r²SCAN gives AgBS2 [Cc] (at 4 GPa) a mean atomic volume of 17.7 Å3/atom.

r²SCAN predicts that Lu2B3C [Imm2] has a mean atomic volume of 10.4 Å3/atom.

PET-OMat-S+D3(BJ) (machine-learned potential) predicts that Al2In2N3P [Cm] (+1% uniaxial strain along [001]) has a mean atomic volume of 15.2 Å3/atom.

HSE predicts that VWIr2 intermetallic [Cmmm] has a mean atomic volume of 14.2 Å3/atom.

r²SCAN gives lithium aluminum selenide (LiAlSe2) [I-42d] a mean atomic volume of 23.2 Å3/atom.

GGA-PBEsol predicts that LaPdP [P63/mmc] has a mean atomic volume of 20.4 Å3/atom.

HISS+SOC predicts that zinc tin telluride (Zn2SnTe4) [P-42m] has a mean atomic volume of 31.9 Å3/atom.

HSE predicts that SSeTe2Zn4 [Amm2] has a mean atomic volume of 25.1 Å3/atom.

HSE gives Hf2Zr4Ni3Ru3 intermetallic [I4/mmm] a mean atomic volume of 16.7 Å3/atom.

SevenNet-l3i5 (machine-learned potential) gives AsNbPTa [Pmm2] a mean atomic volume of 17.0 Å3/atom.

GGA-PBEsol gives cesium rubidium bismuth fluoride (CsRb2BiF6) [R3] (-0.5% biaxial strain in the (0001) plane) a mean atomic volume of 23.3 Å3/atom.

WC gives BaCa2Bi2 intermetallic [P-3m1] a mean atomic volume of 39.5 Å3/atom.